Relaxed structures from a DFT study of interstitial Ag at the S core of the 30° Shockley partial in ZnS (F-43m)

They can include metastable forms and reference structures, such as a clean host or a free molecule. Learned potentials proposed many of the starting structures, and made any amorphous part.

The defect in the dipole's cell (AgS288Zn288, charge +2, net moment 1 μB), relaxed in r2SCAN:
577
Lattice="20.4859 -18.6917 0.9476 19.2474 18.6917 -1.1336 0 0 15.2456" pbc="T T T"
Zn 12.668 9.681 -0.464
Zn 25.895 9.754 -0.528
S 12.691 12.035 -0.463
S 25.89 12.07 -0.488
S 21.55 5.834 -0.365
Zn 17.102 6.574 -0.365
Zn 23.73 6.635 -0.425
S 17.093 8.913 -0.401
S 23.708 8.956 -0.444
Zn 19.294 9.703 -0.396
S 19.309 12.039 -0.378
Zn 14.909 12.796 -0.392
Zn 21.508 12.837 -0.406
Zn 21.618 3.509 -0.278
S 21.547 15.17 -0.343
Zn 17.176 15.933 -0.306
S 24.029 -0.4 -0.074
Zn 19.65 0.391 -0.078
Zn 26.158 0.442 -0.105
S 17.49 -0.411 -0.044
Zn 13.022 0.341 0.024
S 22.013 -3.501 0.096
Zn 17.596 -2.739 0.113
Zn 24.206 -2.737 0.115
S 15.423 -3.541 0.204
S 28.752 -3.443 0.218
Zn 15.463 -5.864 0.267
Zn 28.738 -5.827 0.304
S 13.285 -6.683 0.389
Zn 11.041 -2.84 0.477
Zn 30.992 -2.777 0.538
Zn 8.846 -5.87 0.555
S 8.837 -3.555 0.631
S 35.442 -3.549 0.624
Zn 4.498 -2.714 0.741
S 11.024 -0.563 0.774
S 4.58 -0.378 0.849
S 31.182 -0.401 0.807
S 37.774 -0.417 0.75
Zn 8.944 0.405 0.827
Zn 35.605 0.38 0.799
Zn 2.408 0.413 0.906
S 35.745 2.709 0.982
S 9.287 2.71 1.149
Zn 4.812 3.531 1.077
Zn 31.469 3.598 1.113
S 31.445 5.894 1.183
Zn 7.104 6.62 1.227
Zn 29.257 0.627 1.316
S 29.254 2.872 1.347
Zn 11.556 3.386 1.43
S 11.552 5.755 1.399
Zn 27.018 6.683 1.354
S 13.772 8.898 1.448
S 27.008 8.988 1.367
Zn 24.798 12.856 1.427
S 18.236 5.819 1.547
S 24.849 5.858 1.478
Zn 13.763 6.546 1.488
Zn 20.429 6.606 1.538
S 20.407 8.936 1.508
Zn 15.981 9.679 1.501
Zn 22.599 9.732 1.467
S 16.004 12.023 1.514
S 22.604 12.059 1.492
Zn 18.212 12.811 1.53
S 16.119 2.698 1.6
S 22.737 2.719 1.637
Zn 18.309 3.489 1.631
Zn 24.888 3.544 1.556
S 18.258 15.15 1.594
Zn 20.463 15.957 1.571
S 20.751 -0.401 1.843
S 27.327 -0.383 1.83
Zn 16.382 0.379 1.842
Zn 22.913 0.398 1.82
S 14.242 -0.441 1.908
S 23.078 -15.945 2.017
S 18.707 -3.514 2.025
S 25.36 -3.484 2.04
Zn 20.89 -2.732 1.995
Zn 18.704 -15.176 2.055
S 18.762 -12.846 2.129
S 25.369 -12.823 2.103
Zn 20.967 -12.053 2.095
S 20.987 -9.718 2.122
Zn 23.191 -8.94 2.12
S 23.187 -6.598 2.092
Zn 18.76 -5.844 2.103
Zn 25.391 -5.837 2.125
Zn 14.312 -2.763 2.107
Zn 27.569 -2.75 2.087
Zn 14.413 -12.057 2.216
S 27.618 -9.721 2.18
Zn 16.593 -8.955 2.177
S 16.57 -6.631 2.17
S 29.85 -6.608 2.227
S 14.397 -9.747 2.264
Zn 29.835 -8.975 2.275
Zn 12.177 -5.951 2.307
S 12.179 -3.657 2.314
Zn 9.966 -8.955 2.394
S 9.955 -6.645 2.443
Zn 32.075 -5.884 2.385
S 32.113 -3.522 2.447
Zn 34.353 -2.775 2.532
S 5.573 -3.51 2.63
Zn 7.772 -2.719 2.55
S 7.8 -0.389 2.684
S 34.486 -0.426 2.695
Zn 32.356 0.425 2.736
Zn 38.871 0.391 2.666
S 1.313 -0.395 2.802
Zn 5.657 0.428 2.768
Zn 34.697 3.518 2.9
S 32.482 2.735 3.003
S 5.917 2.753 2.982
Zn 8.166 3.483 3.051
S 8.21 5.83 3.136
Zn 30.347 6.67 3.105
S 28.139 5.926 3.249
S 10.453 8.919 3.245
Zn 28.118 3.638 3.265
Zn 10.44 6.557 3.286
Zn 12.667 9.68 3.346
Zn 25.896 9.756 3.282
S 12.691 12.034 3.348
S 25.893 12.072 3.32
S 12.763 2.66 3.38
S 14.905 5.799 3.406
S 21.55 5.834 3.446
Zn 17.109 6.58 3.446
Zn 23.73 6.636 3.387
S 17.095 8.918 3.411
S 23.709 8.957 3.367
Zn 19.296 9.705 3.415
S 19.309 12.04 3.433
Zn 14.909 12.796 3.42
Zn 21.508 12.837 3.404
S 26.007 2.747 3.468
Zn 14.965 3.461 3.479
Zn 21.617 3.509 3.533
S 21.544 15.17 3.468
Zn 17.176 15.933 3.507
S 19.441 2.714 3.551
S 24.031 -0.399 3.744
Zn 19.639 0.391 3.734
Zn 26.159 0.443 3.71
S 11.008 -0.575 3.808
S 17.475 -0.408 3.764
Zn 13.093 0.36 3.76
Zn 21.985 -15.163 3.925
S 22.014 -3.501 3.914
Zn 17.594 -2.735 3.924
Zn 24.207 -2.737 3.93
S 19.777 -15.967 3.955
S 22.058 -12.829 3.997
Zn 17.682 -12.059 4.044
Zn 24.268 -12.047 4.007
S 24.301 -9.705 4.029
Zn 19.885 -8.946 4.031
S 19.869 -6.613 4.012
S 26.525 -6.584 4.041
Zn 22.065 -5.839 3.994
S 15.421 -3.536 4.013
S 28.752 -3.442 4.03
S 15.479 -12.853 4.115
S 17.685 -9.731 4.08
Zn 26.512 -8.94 4.077
Zn 15.462 -5.86 4.079
Zn 28.738 -5.826 4.116
Zn 13.296 -8.989 4.182
S 13.284 -6.681 4.207
Zn 11.05 -2.835 4.187
S 11.079 -9.716 4.287
Zn 8.848 -5.864 4.358
S 8.843 -3.548 4.428
S 35.442 -3.549 4.436
Zn 30.992 -2.777 4.35
Zn 4.494 -2.717 4.546
S 31.182 -0.4 4.619
S 37.775 -0.417 4.567
Zn 9.03 0.375 4.565
Zn 35.606 0.379 4.613
S 4.562 -0.38 4.654
Zn 2.395 0.415 4.717
S 35.746 2.708 4.796
Zn 4.809 3.533 4.883
Zn 31.47 3.602 4.925
S 9.315 2.684 4.957
S 31.446 5.898 4.997
Zn 7.103 6.622 5.031
Zn 29.259 0.63 5.129
S 29.255 2.875 5.159
Zn 11.573 3.391 5.234
S 11.557 5.758 5.21
Zn 27.018 6.687 5.166
S 27.009 8.993 5.178
Zn 24.8 12.857 5.235
S 24.85 5.86 5.29
Zn 13.767 6.551 5.298
S 13.773 8.902 5.26
S 20.408 8.937 5.32
Zn 15.982 9.681 5.313
Zn 22.601 9.733 5.278
S 16.006 12.025 5.326
S 22.606 12.061 5.302
Zn 18.214 12.813 5.342
S 16.118 2.704 5.412
S 22.735 2.72 5.449
Zn 18.31 3.489 5.442
Zn 24.886 3.545 5.368
S 18.237 5.82 5.359
Zn 20.43 6.607 5.35
S 18.261 15.152 5.406
Zn 20.468 15.957 5.385
S 27.329 -0.382 5.643
Zn 16.352 0.383 5.641
Zn 22.904 0.398 5.633
S 14.192 -0.425 5.691
S 20.74 -0.4 5.657
S 23.075 -15.945 5.827
S 18.698 -3.509 5.841
Zn 20.884 -2.731 5.809
Zn 18.704 -15.177 5.869
S 18.763 -12.846 5.942
S 25.368 -12.821 5.913
Zn 20.967 -12.053 5.909
S 20.989 -9.718 5.935
Zn 23.192 -8.94 5.933
S 23.189 -6.598 5.905
Zn 18.756 -5.84 5.917
Zn 25.392 -5.837 5.937
S 25.361 -3.484 5.853
Zn 14.301 -2.749 5.902
Zn 27.57 -2.75 5.899
Zn 14.412 -12.046 6.033
S 27.618 -9.72 5.989
Zn 16.591 -8.947 5.992
S 16.564 -6.621 5.988
S 29.851 -6.609 6.039
S 14.394 -9.734 6.086
Zn 29.836 -8.976 6.085
Zn 12.165 -5.91 6.103
S 12.148 -3.601 6.078
Zn 9.967 -8.944 6.204
Zn 32.076 -5.884 6.197
S 9.952 -6.631 6.252
S 32.113 -3.523 6.258
Zn 34.354 -2.775 6.345
Zn 7.774 -2.726 6.347
S 5.575 -3.508 6.436
S 7.816 -0.387 6.422
S 34.486 -0.427 6.508
Zn 5.663 0.429 6.547
Zn 32.357 0.427 6.548
Zn 38.877 0.39 6.482
S 1.322 -0.395 6.623
Zn 34.697 3.52 6.712
S 32.483 2.736 6.814
S 5.922 2.753 6.785
Zn 8.168 3.494 6.834
S 8.212 5.835 6.939
Zn 30.348 6.681 6.916
Zn 28.118 3.643 7.077
S 28.141 5.931 7.061
Zn 10.443 6.559 7.095
S 10.455 8.92 7.057
Zn 25.896 9.759 7.094
S 25.891 12.076 7.131
S 12.765 2.674 7.197
S 14.906 5.805 7.218
Zn 23.73 6.636 7.198
S 17.097 8.921 7.222
S 23.71 8.958 7.179
Zn 12.668 9.681 7.158
Zn 19.299 9.708 7.227
S 12.692 12.035 7.159
S 19.314 12.043 7.244
Zn 14.91 12.797 7.232
Zn 21.513 12.84 7.215
S 26.007 2.749 7.279
Zn 14.97 3.469 7.295
Zn 21.613 3.507 7.345
S 21.55 5.833 7.259
Zn 17.111 6.584 7.257
S 21.555 15.174 7.279
Zn 17.178 15.933 7.319
S 19.436 2.713 7.364
S 10.96 -0.539 7.532
Zn 19.616 0.388 7.544
Zn 26.157 0.444 7.52
S 17.441 -0.402 7.573
S 24.028 -0.399 7.553
Zn 13.073 0.375 7.559
Zn 21.987 -15.165 7.738
S 22.012 -3.501 7.725
Zn 17.574 -2.73 7.735
Zn 24.206 -2.737 7.741
S 19.78 -15.968 7.767
S 22.06 -12.83 7.81
Zn 24.27 -12.047 7.819
S 24.303 -9.705 7.841
Zn 19.886 -8.946 7.843
S 19.868 -6.612 7.822
Zn 22.065 -5.839 7.805
S 15.389 -3.512 7.827
S 28.753 -3.443 7.842
S 15.48 -12.85 7.927
Zn 17.683 -12.057 7.856
S 17.687 -9.729 7.891
Zn 26.513 -8.94 7.887
S 26.526 -6.585 7.853
Zn 15.449 -5.84 7.891
Zn 28.739 -5.827 7.927
Zn 13.286 -8.949 7.995
S 13.26 -6.632 8.021
Zn 11.029 -2.821 7.968
S 11.078 -9.703 8.098
Zn 8.844 -5.858 8.169
S 8.833 -3.537 8.238
S 35.443 -3.549 8.248
Zn 30.993 -2.777 8.161
Zn 8.917 0.435 8.31
Zn 4.506 -2.712 8.357
S 31.181 -0.4 8.43
S 37.777 -0.417 8.38
Zn 35.608 0.379 8.425
S 4.609 -0.375 8.466
Zn 2.427 0.411 8.531
S 35.748 2.707 8.606
Zn 4.816 3.53 8.692
Zn 31.47 3.605 8.736
S 9.295 2.711 8.761
S 31.446 5.902 8.806
Zn 7.105 6.621 8.839
Zn 29.258 0.632 8.939
S 29.255 2.876 8.97
Zn 11.567 3.397 9.044
S 11.554 5.759 9.024
Zn 27.019 6.691 8.977
S 27.011 8.998 8.99
Zn 24.804 12.863 9.049
S 24.851 5.861 9.101
Zn 13.767 6.551 9.111
S 13.773 8.902 9.072
S 20.41 8.938 9.131
Zn 15.983 9.682 9.125
Zn 22.602 9.736 9.09
S 16.007 12.026 9.138
S 22.61 12.065 9.114
S 16.114 2.705 9.228
Zn 24.885 3.546 9.179
S 18.237 5.82 9.171
Zn 20.43 6.608 9.162
Zn 18.216 12.814 9.154
S 18.265 15.153 9.217
Zn 20.473 15.958 9.195
S 22.733 2.72 9.26
Zn 18.308 3.489 9.257
Zn 22.899 0.397 9.44
S 14.153 -0.4 9.548
S 20.733 -0.4 9.461
S 27.329 -0.381 9.453
Zn 16.335 0.383 9.467
S 23.083 -15.947 9.636
S 18.69 -3.507 9.646
Zn 20.878 -2.731 9.617
Zn 18.707 -15.178 9.68
S 25.371 -12.824 9.723
Zn 20.969 -12.054 9.72
S 20.99 -9.719 9.745
Zn 23.193 -8.941 9.744
S 23.19 -6.599 9.716
Zn 18.753 -5.839 9.725
Zn 25.393 -5.837 9.748
S 25.361 -3.484 9.663
Zn 14.279 -2.733 9.73
Zn 27.57 -2.749 9.71
S 18.765 -12.847 9.752
Zn 14.41 -12.038 9.84
S 27.619 -9.721 9.799
Zn 16.59 -8.942 9.799
S 16.559 -6.617 9.791
S 29.851 -6.609 9.85
S 14.391 -9.724 9.887
Zn 29.836 -8.975 9.896
Zn 12.15 -5.857 9.933
S 12.097 -3.529 9.941
Ag 10.976 -0.447 9.917
Zn 9.968 -8.934 10.016
Zn 32.076 -5.884 10.008
S 9.949 -6.619 10.065
S 32.114 -3.522 10.069
Zn 34.354 -2.774 10.156
Zn 7.783 -2.71 10.171
S 5.585 -3.5 10.252
S 7.881 -0.368 10.291
S 34.486 -0.427 10.318
Zn 38.886 0.389 10.291
S 1.334 -0.395 10.43
Zn 5.697 0.422 10.382
Zn 32.356 0.427 10.357
Zn 34.698 3.52 10.52
S 32.483 2.737 10.624
S 5.921 2.751 10.598
Zn 8.158 3.499 10.658
Zn 30.348 6.68 10.726
S 8.21 5.841 10.751
Zn 28.118 3.643 10.887
S 28.141 5.931 10.871
Zn 10.441 6.562 10.912
S 10.454 8.922 10.868
Zn 25.896 9.76 10.906
S 25.892 12.077 10.946
S 12.751 2.664 11.019
S 14.902 5.8 11.031
Zn 23.729 6.637 11.01
S 17.096 8.918 11.034
S 23.71 8.959 10.99
Zn 12.669 9.681 10.971
Zn 19.298 9.707 11.038
S 12.692 12.035 10.971
Zn 14.91 12.797 11.043
Zn 21.513 12.84 11.028
S 26.007 2.749 11.089
Zn 14.964 3.465 11.11
S 21.549 5.833 11.07
Zn 17.108 6.581 11.069
S 19.313 12.042 11.056
S 21.556 15.174 11.091
Zn 17.179 15.933 11.129
S 19.437 2.712 11.176
Zn 21.614 3.508 11.157
Zn 26.157 0.444 11.329
S 17.445 -0.403 11.385
S 24.028 -0.4 11.36
Zn 19.619 0.387 11.353
Zn 21.993 -15.167 11.548
S 22.012 -3.502 11.53
Zn 17.573 -2.733 11.546
Zn 24.205 -2.737 11.55
Zn 13.112 0.395 11.522
S 19.784 -15.968 11.577
S 22.063 -12.832 11.62
Zn 24.272 -12.049 11.63
S 19.868 -6.613 11.628
Zn 22.065 -5.84 11.614
S 15.389 -3.518 11.633
S 15.48 -12.851 11.731
Zn 17.683 -12.058 11.664
S 17.687 -9.73 11.696
S 24.304 -9.707 11.652
Zn 19.886 -8.946 11.651
Zn 26.514 -8.941 11.698
S 26.526 -6.586 11.664
Zn 15.45 -5.845 11.7
Zn 28.739 -5.827 11.738
S 28.753 -3.443 11.653
Zn 13.286 -8.95 11.799
S 13.259 -6.633 11.823
S 11.078 -9.704 11.907
Zn 11.03 -2.813 11.942
Zn 8.845 -5.857 11.988
Zn 30.993 -2.777 11.972
S 8.832 -3.537 12.062
S 35.444 -3.549 12.058
Zn 4.508 -2.712 12.175
S 31.181 -0.4 12.24
S 37.777 -0.417 12.186
Zn 35.608 0.379 12.233
S 11.062 -0.516 12.3
S 4.613 -0.375 12.285
Zn 2.431 0.41 12.342
Zn 8.955 0.427 12.275
S 35.748 2.708 12.415
Zn 4.816 3.529 12.509
Zn 31.469 3.602 12.546
S 9.281 2.729 12.58
S 31.445 5.897 12.615
Zn 29.257 0.629 12.748
Zn 7.104 6.622 12.655
S 29.254 2.874 12.78
S 11.551 5.761 12.836
Zn 27.018 6.687 12.788
S 27.009 8.993 12.801
Zn 11.55 3.395 12.871
S 24.85 5.86 12.912
Zn 13.763 6.548 12.926
S 13.773 8.9 12.884
S 20.407 8.937 12.943
Zn 15.982 9.68 12.936
Zn 22.6 9.734 12.902
S 16.006 12.024 12.949
S 22.607 12.062 12.927
Zn 24.801 12.86 12.864
S 16.115 2.699 13.04
Zn 24.887 3.545 12.99
S 18.235 5.819 12.982
Zn 20.428 6.607 12.973
Zn 18.214 12.812 12.965
S 18.262 15.151 13.028
Zn 20.469 15.957 13.006
S 22.735 2.719 13.07
Zn 18.308 3.489 13.069
Zn 22.906 0.397 13.249
S 20.742 -0.401 13.267
S 27.327 -0.382 13.263
Zn 16.377 0.382 13.302
S 23.084 -15.948 13.45
Zn 20.883 -2.732 13.425
S 14.224 -0.43 13.413
Zn 18.707 -15.177 13.489
S 25.371 -12.825 13.536
Zn 20.969 -12.054 13.53
S 23.189 -6.599 13.526
Zn 18.756 -5.842 13.533
S 18.697 -3.512 13.45
S 25.36 -3.485 13.473
Zn 27.569 -2.75 13.521
S 18.764 -12.847 13.562
Zn 14.411 -12.047 13.646
S 20.989 -9.719 13.555
S 27.619 -9.72 13.612
Zn 16.591 -8.949 13.607
Zn 23.193 -8.941 13.555
S 16.564 -6.625 13.596
Zn 25.392 -5.838 13.559
Zn 14.303 -2.759 13.559
S 14.394 -9.735 13.687
Zn 29.836 -8.974 13.708
S 29.85 -6.608 13.662
Zn 9.967 -8.944 13.828
Zn 12.164 -5.907 13.761
Zn 32.076 -5.884 13.819
S 12.148 -3.599 13.804
S 9.951 -6.631 13.878
S 32.113 -3.522 13.88
Zn 34.354 -2.774 13.966
Zn 7.782 -2.721 13.998
S 5.581 -3.505 14.069
S 7.852 -0.387 14.146
S 34.486 -0.426 14.128
Zn 38.88 0.39 14.099
S 1.325 -0.395 14.235
Zn 5.689 0.423 14.213
Zn 32.356 0.425 14.168
Zn 34.697 3.518 14.331
S 32.482 2.735 14.435
S 5.918 2.752 14.416
Zn 8.157 3.503 14.485
Zn 30.347 6.67 14.537
S 8.208 5.844 14.569
Zn 28.118 3.638 14.699
S 28.139 5.925 14.682
Zn 10.44 6.562 14.724
S 10.453 8.922 14.68
S 12.736 2.637 14.82
S 14.897 5.786 14.842
S 26.007 2.747 14.9
Zn 14.947 3.444 14.92
S 19.443 2.713 14.986
S 19.781 -15.967 15.389
Zn 21.99 -15.166 15.359
S 22.061 -12.83 15.431
Zn 24.271 -12.049 15.442
S 19.868 -6.613 15.44
Zn 22.064 -5.84 15.425
S 15.479 -12.853 15.542
Zn 17.682 -12.059 15.475
S 17.685 -9.732 15.508
S 24.302 -9.706 15.463
Zn 19.885 -8.947 15.462
Zn 26.513 -8.942 15.512
S 26.525 -6.586 15.476
Zn 13.295 -8.99 15.61
S 11.079 -9.716 15.719
